Task: estimate the HSE06 hybrid DFT result for trigonal AuLa2 (P-3m1).
Answer: mean atomic volume 33.7 Å^3/atom

Q: What does GGA-PBEsol give for monoclinic BiS3Y (P2_1/m)?
A: The Debye temperature ΘD from the average sound velocity is 260.2 K.

Task: estimate the GGA-PBEsol result for orthorhombic Co2W (Cmcm).
Answer: average DOS within approximately ±0.2 eV of the Fermi level 1.020 states/eV per atom

Task: estimate the GGA-PBEsol result for tetragonal Mo4Ru3W (P4/mmm) (remark: doubtful: the cell is unstable against strain in DFT).
Answer: elastic modulus C11 253.7 GPa, elastic modulus C12 399.4 GPa, elastic modulus C13 220.2 GPa, elastic modulus C33 428.8 GPa and elastic modulus C44 118.0 GPa

Q: What does GGA-PBEsol give for rhombohedral Co3La2Ni (R-3m)?
A: The average DOS within approximately ±0.4 eV of the Fermi level is 1.043 states/eV per atom, the spin polarisation in the vicinity of the Fermi level is -34.53 %, the GH is 22.24 GPa, the aggregate Young's modulus Y (VRH) is 62.59 GPa, the elastic modulus C11 is 163.5 GPa and the elastic modulus C12 is 128.8 GPa.

Q: What does GGA-PBEsol give for cubic GaMoTi2 (Fm-3m)?
A: The formation energy from the elements is -0.36 eV atom⁻¹.

Task: estimate the GGA-PBEsol result for monoclinic FrNbSSe3Tl2 (Cm).
Answer: mean atomic volume 32.5 Å^3/atom

Q: What does BEEF-vdW give for Ag5Y (P4/mmm)?
A: The lowest optical-branch frequency at the BZ center (negative for an imaginary mode) is 67.28 cm^-1.

Q: What does HSE06 hybrid DFT give for Ir5Pt3 (P4/mmm) (at 7.5 GPa) (remark: without LO-TO splitting)?
A: The highest phonon wavenumber at q = 0 (without LO–TO splitting) is 215 cm^-1.

Task: estimate the r2SCAN+D3(BJ) result for monoclinic S2Sb (C2).
Answer: mean atomic volume 23.9 Å^3/atom

Task: estimate the r2SCAN meta-GGA result for rhombohedral Ag5W (R32).
Answer: theoretical energy band gap 0.00 eV

Task: estimate the GGA-PBEsol result for monoclinic BiO2Sb3Se4 (Cm).
Answer: directionally averaged hole effective mass (harmonic mean) 0.450 m_e and highest Γ-point phonon frequency of the simulation cell 449.2 cm^-1